Computed values

Q: What does r²SCAN give for the (110) surface of Ca2MnGaO5 in Ima2 (ending in half a plane of Mn over CaO)?
A: The averaged surface energy E_surf is 1.27 J/m2 and the isotropic part of the mean tensile surface stress is 1.0 N/m.

Task: estimate the r²SCAN result for the (10-10) surface of BaTl2 in P63/mmc (ending in Tl over Tl and, on the other side, ending in Ba over Tl).
Answer: averaged surface energy E_surf 0.70 J/m2 and isotropic part of the mean tensile surface stress 0.3 N/m